Calculated properties

r²SCAN+rVV10 predicts that a shorted capacitor of monoclinic (P21/c) Hf0.5Zr0.5O2 (001) between RuAl(110) electrodes (8 cation planes thick, ordered alloy, clamped to the polar phase's lattice, twofold axis a along the polar phase's long axis, CsCl-type RuAl strained to fit the film, abrupt single-domain model, at the narrower of its two interfaces) (remark: not checked against measurements) has a number of contacts per unit area between film O and electrode Al atoms of 5.0 per nm², a d$_{min}$(O_film–Al_electrode) of 1.81 Å, an average O–Al contact length (O in the film, Al in the electrode) of 1.87 Å, a number of contacts per unit area between film O and electrode Ru atoms of 7.6 per nm², a d$_{min}$(O_film–Ru_electrode) of 2.17 Å and an average O–Ru contact length (O in the film, Ru in the electrode) of 2.25 Å.